{"compound": "silicon dangling bond with two Si neighbors and one O neighbor, near the interface between Si(001) and Al2O3", "system": "0.6 Å into the Si from interface 1, the upper (001) face of Si against Al2O3, total charge +1, reaction: Si-H → bare Si + H in a nearby bond", "method": "r2SCAN + transition-state theory with a kT/h prefactor", "remark": "one path at one site in one model; the same calculation in HSE06 missed its lab check", "log10 k_r (s⁻¹, ZPE-corrected, T = 125 °C)": 4.6, "log10 k_r (s⁻¹, ZPE-corrected, T = 400 °C)": 8.2}
{"compound": "a C dangling bond (backed by three Si) near the interface of SiO2 on the polar faces of 4H-SiC (model 2)", "system": "0.8 Å into the 4H-SiC from interface 2, the C face, (000-1), of 4H-SiC against SiO2, total charge 0, reaction: C• + H2 → C-H + H", "method": "HISS + transition-state theory with a kT/h prefactor", "remark": "one path at one site in one model; the same calculation in HSE06 missed its lab check", "log10 k_r (s⁻¹, ZPE-corrected, T = 125 °C)": 10.7, "log10 k_r (s⁻¹, ZPE-corrected, T = 400 °C)": 11.8}
{"compound": "germanium dangling bond with two Ge neighbors and one O neighbor, near the interface between Ge(001) and SiO2", "system": "0.6 Å into the Ge from interface 1, total charge 0, reaction: Ge• + NH3 → Ge-NH2 + H", "method": "HSE06 + transition-state theory with a kT/h prefactor", "remark": "one path at one site in one model; the bonds that change differ from those named; the released atom ends up bonded, not free; not checked against measurements", "log10 k_r (s⁻¹, ZPE-corrected, T = 125 °C)": 9.8, "log10 k_r (s⁻¹, ZPE-corrected, T = 400 °C)": 11.3}
{"compound": "dangling bond on an N atom bonded to two Si, near Si3N4/polar-GaN interfaces", "system": "3.3 Å into the amorphous Si3N4 from interface 1, the Ga face, (0001), of GaN against Si3N4, total charge 0, reaction: N• + H2 → N-H + H", "method": "r2SCAN+rVV10 + transition-state theory with a kT/h prefactor", "remark": "one path at one site in one model; not checked against measurements", "log10 k_r (s⁻¹, ZPE-corrected, T = 125 °C)": 5.2, "log10 k_r (s⁻¹, ZPE-corrected, T = 400 °C)": 8.6}
{"compound": "oxygen vacancy near the SiO2/Si(001) interface", "system": "5.9 Å into the amorphous SiO2 from interface 1, total charge 0, reaction: Si-Si + a free H atom → Si• + H-Si, or a bridge of H", "method": "RPBE + transition-state theory with a kT/h prefactor", "remark": "one path at one site in one model; more than one step, with one saddle converged; r2SCAN's zero-point terms may not suit the hybrids; not checked against measurements", "log10 k_r (s⁻¹, ZPE-corrected, T = 125 °C)": 1.9, "log10 k_r (s⁻¹, ZPE-corrected, T = 400 °C)": 6.6}
{"compound": "regular Si-Si bond near the SiO2/relaxed Si0.25Ge0.75(001) interface", "system": "0.7 Å into the Si0.25Ge0.75 from interface 2, total charge 0, reaction: Si-Si + H2O → Si-OH + H-Si", "method": "RPBE + transition-state theory with a kT/h prefactor", "remark": "one path at one site in one model; the bonds that change differ from those named; not checked against measurements", "log10 k_r (s⁻¹, ZPE-corrected, T = 125 °C)": -3.5, "log10 k_r (s⁻¹, ZPE-corrected, T = 400 °C)": 3.4}
{"compound": "nitrogen vacancy near the interface of (0001)-oriented GaN with Al2SiO5", "system": "4.1 Å into the GaN from interface 1, the Ga face, (0001), of GaN against Al2SiO5, total charge +1, reaction: the N vacancy + H2 → 2 H on its cations", "method": "HSE06 + transition-state theory with a kT/h prefactor", "remark": "one path at one site in one model; the H2 is bound to the site; more than one step, with one saddle converged; not checked against measurements", "log10 k_r (s⁻¹, ZPE-corrected, T = 125 °C)": -9.9, "log10 k_r (s⁻¹, ZPE-corrected, T = 400 °C)": -0.3}
{"compound": "N vacancy near the interface of pseudomorphic Al0.25Ga0.75N on GaN(0001)", "system": "4.2 Å into the GaN from interface 1, the Ga face, (0001), of GaN against Al0.25Ga0.75N, total charge +1, reaction: the N vacancy + H2 → 2 H on its cations", "method": "r2SCAN + transition-state theory with a kT/h prefactor", "remark": "one path at one site in one model; not checked against measurements", "log10 k_r (s⁻¹, ZPE-corrected, T = 125 °C)": -11.0, "log10 k_r (s⁻¹, ZPE-corrected, T = 400 °C)": -1.0}
{"compound": "O vacancy near the interface of SiO2 on a Si0.5Ge0.5(001) layer strained to the Si lattice", "system": "5.7 Å into the amorphous SiO2 from interface 1, total charge 0, reaction: Si-Si + HF → Si-F + H-Si", "method": "r2SCAN + transition-state theory with a kT/h prefactor", "remark": "one path at one site in one model; not checked against measurements", "log10 k_r (s⁻¹, ZPE-corrected, T = 125 °C)": -33.3, "log10 k_r (s⁻¹, ZPE-corrected, T = 400 °C)": -14.2}
{"compound": "O monovacancy near the interface of Al2O3-capped, As-terminated GaAs(001)", "system": "5.9 Å into the amorphous Al2O3 from interface 1, the upper As-terminated (001) face of GaAs against Al2O3, total charge +1, reaction: H in the O vacancy → the vacancy + H on a nearby anion", "method": "HISS + transition-state theory with a kT/h prefactor", "remark": "one path at one site in one model; may include a change elsewhere in the stack; the products have a lower arrangement; not checked against measurements", "log10 k_r (s⁻¹, ZPE-corrected, T = 125 °C)": 2.8, "log10 k_r (s⁻¹, ZPE-corrected, T = 400 °C)": 7.1}
{"compound": "As DB (backed by 2 Ga + 1 In) near the Al2O3/In0.5Ga0.5As(110) interface", "system": "1.0 Å into the In0.5Ga0.5As from interface 1, the upper (110) face of In0.5Ga0.5As against Al2O3, total charge 0, reaction: As• + NH3 → As-NH2 + H", "method": "LC-ωPBE + transition-state theory with a kT/h prefactor", "remark": "one path at one site in one model; the released atom ends up bonded, not free; an end point may not be fully relaxed; more than one step, with one saddle converged; not checked against measurements", "log10 k_r (s⁻¹, ZPE-corrected, T = 125 °C)": -0.2, "log10 k_r (s⁻¹, ZPE-corrected, T = 400 °C)": 5.4}
{"compound": "a regular Si-O bond near the interface of monoclinic HfO2(001) on amorphous SiO2", "system": "0.6 Å into the amorphous SiO2 from interface 1, total charge 0, reaction: Si-O + HF → Si-F + H-O", "method": "RPBE + transition-state theory with a kT/h prefactor", "remark": "one path at one site in one model; the bonds that change differ from those named; an end point may not be fully relaxed; the path dips below its end; not checked against measurements", "log10 k_r (s⁻¹, ZPE-corrected, T = 125 °C)": -0.3, "log10 k_r (s⁻¹, ZPE-corrected, T = 400 °C)": 5.3}